{"compound": "Ge₉Sn₅", "space_group": "Cm, no. 8", "system": "neutral germanium antisite on the tin site (site 5 of 5), Ge-rich case, periodic cell with 42 atoms", "method": "SG4", "remark": "doubtful: it includes the strain energy of another functional's geometry", "formation energy [eV]": 0.14}